Simulation summary

We ran r²SCAN on the (001) surface of In2Se (Cmcm) (9.0 Å film) and found that its workfunction is 4.0 eV.

We ran r2SCAN+SOC on the (110) Au1 Nb5 Pd4 surface (P4/mmm) (3.9 Å film) and found that its workfunction is 4.1 eV.

We ran HSE on Ni1 Sb2 Sn1 (P3m1) and found that its calculated band gap E_g is 0.0 eV.

When B4 Mo2 Nb1 V1 (Amm2) is calculated with r2SCAN+SOC (remark: doubtful: it includes the strain energy of another functional's geometry), the formation energy is -0.7 eV per atom.

We ran rVV10 on a sheet of SnPt3S8 (P2/m) (3 layers) and found that its ionization potential (IP) is 6.0 eV.

When the (110) Au4 Nb1 surface (I4/m) (9.0 Å film) is calculated with GGA-PBEsol, the workfunction is 5.2 eV.

When Sn at the Al position in Al2 Co1 (P4/mmm) (1 in 16) is calculated with HSE, the DOS within ~0.4 eV of E_F is 0.328 states/eV per atom.

When Cs1 Fr1 K1 Nb1 O4 (I-4) is calculated with PET-MAD-S 1.6 (machine-learned potential), the cell volume per atom is 24 Å³/atom.

When the (100) Cl1 Ni1 O3 Sr2 surface (P4/nmm) (3.8 Å film) is calculated with r²SCAN, the specific surface energy is 0.8 J/m².

We ran GGA-PBEsol on N at the O position (site 2 of 4) in Eu1 O8 Rb1 S2 (C2/c) (1 in 32) and found that its substitution energy is 4.9 eV.

We ran HSE on Be at the Mg position in wurtzite magnesium telluride (12.5% Be) and found that its calculated max. energy gap near E_F is 3.146 eV and its calculated energy gap between occupied and unoccupied states is 3.146 eV. In the lab, undoped MgTe (β, wurtzite, P63mc) shows a band gap of 3.49 eV (direct).

When Au at the Ni position (site 2 of 2) in Ge1 Ni3 S2 Se2 (C2) (1 in 12) is calculated with BEEF-vdW (remark: doubtful: it includes the strain energy of another functional's geometry), the substitution energy is 0.9 eV.

When the (110) chalcopyrite zinc tin nitride surface (10.0 Å film) is calculated with HSE, the mean NN distance is 2.005 Å, the z_max − z_min of the slab's atomic positions is 8.573 Å and the shortest interatomic distance is 1.908 Å.

When a neutral Zn-on-Pt antisite defect (site 1 of 3) in Al1 Pt4 Sr2 Zn3 (P-4m2) (40-atom cell) is calculated with HISS, the DOS within ~0.4 eV of E_F is 0.306 states/eV per atom.

We ran r2SCAN+SOC on Ag1 Ba2 In7 (C222) and found that its DOS within ~0.4 eV of E_F is 0.358 states/eV per atom.

We ran r²SCAN on a neutral vacancy on the Al sublattice in Al1 Ca1 Mg1 Zn2 (I-4m2) (25-atom cell) and found that its DOS within ~0.4 eV of E_F is 0.465 states/eV per atom.

When S at the Se position (4-fold site) in BaSe3 (barium triselenide) (Cmcm) (16.7% S) is calculated with HSE, the lattice parameter along the a axis is 8.405 Å, the unit-cell edge length b is 10.96 Å, the unit-cell parameter c is 5.947 Å, the average distance from the dopant site to its 2 nearest neighbors is 2.225 Å and the change in average atomic volume is -0.751 %.

When Zn6SnO8 (Fm-3m) is calculated with GGA-PBEsol, the formation energy is -1.4 eV per atom.

When the (101) Co2 Ni1 surface (I41/amd) (10.3 Å film) is calculated with r2SCAN+rVV10, the DOS within ~0.2 eV of E_F is 0.917 states/eV per atom, the spin polarization near the Fermi level is -62.72 % and the maximum local spin moment is 2.092 Bohr magnetons.

When the (010) Cd2 Pb1 Se3 surface (C2/c) (6.2 Å film) is calculated with r²SCAN, the ionization potential (IP) is 4.7 eV.

We ran r2SCAN+D3(BJ)-ATM on a neutral O interstitial in Al2 Ta1 (Pnma) (24-atom cell, Ta-rich) (remark: doubtful: it includes the strain energy of another functional's geometry) and found that its formation energy E_f is -2.3 eV.

We ran DFT-LDA on the (110) surface of Ta5Mo4 (I4/mmm) (20.4 Å film) and found that its calculated band gap E_g is 0.0 eV.

When Y3CuGa2Al3 (P-62m) is calculated with HSEsol, the DOS within ~0.2 eV of E_F is 0.377 states/eV per atom.

We ran r²SCAN on Ca1 Pb2 Sn1 Te4 (P2/m) (remark: doubtful) and found that its electron effective mass m* is 0.14 m_e.